* bismuth selenide (Bi2Se3) in C2/m, No. 12: r²SCAN+rVV10 (remark: has imaginary modes) wavenumber of the most imaginary phonon mode -14 1/cm, max. phonon frequency 194 1/cm
* hafnium tungstate (HfW2O8) in P-3m1, No. 164: r²SCAN+rVV10 (remark: has imaginary modes) wavenumber of the most imaginary phonon mode -20 1/cm, max. phonon frequency 1059 1/cm
* SrAg2F4 in C2/m, No. 12: DFT (r2SCAN) (remark: has imaginary modes) wavenumber of the most imaginary phonon mode -23 1/cm, max. phonon frequency 391 1/cm, maximum longitudinal phonon frequency at the Gamma point 391 1/cm
* Cs2NaTiF6 in C2/m, No. 12: r²SCAN+U (remark: has imaginary modes) wavenumber of the most imaginary phonon mode -103 1/cm, max. phonon frequency 553 1/cm, maximum longitudinal phonon frequency at the Gamma point 553 1/cm
* BaCu4As2 in R-3m, No. 166: DFT (r2SCAN) (remark: has imaginary modes) wavenumber of the most imaginary phonon mode -45 1/cm, max. phonon frequency 212 1/cm
* AgV2O6 in C2/c, No. 15: DFT (r2SCAN) (remark: has imaginary modes) wavenumber of the most imaginary phonon mode -129 1/cm, max. phonon frequency 989 1/cm, maximum longitudinal phonon frequency at the Gamma point 986 1/cm
* zinc metastannate (ZnSnO3) in R-3c, No. 167: DFT (r2SCAN) (remark: has imaginary modes) wavenumber of the most imaginary phonon mode -78 1/cm, max. phonon frequency 711 1/cm, maximum longitudinal phonon frequency at the Gamma point 711 1/cm
* Sr4N2F5 in Immm: DFT (r2SCAN) (remark: has imaginary modes) wavenumber of the most imaginary phonon mode -166 1/cm
* Pb2SmAl3O8 in Pn-3m, No. 224: DFT (r2SCAN) (remark: has imaginary modes) wavenumber of the most imaginary phonon mode -29 1/cm, max. phonon frequency 991 1/cm
* Ba2PdPtO6 in P-3m1, No. 164: DFT (r2SCAN) (remark: has imaginary modes) wavenumber of the most imaginary phonon mode -54 1/cm, max. phonon frequency 606 1/cm
* Rb2BaMo2O8 in R-3m, No. 166: DFT (r2SCAN) (remark: has imaginary modes) wavenumber of the most imaginary phonon mode -48 1/cm, max. phonon frequency 931 1/cm, maximum longitudinal phonon frequency at the Gamma point 931 1/cm
* InO2H in Pnnm: DFT (r2SCAN) (remark: has imaginary modes) wavenumber of the most imaginary phonon mode -807 1/cm, max. phonon frequency 1493 1/cm, maximum longitudinal phonon frequency at the Gamma point 1493 1/cm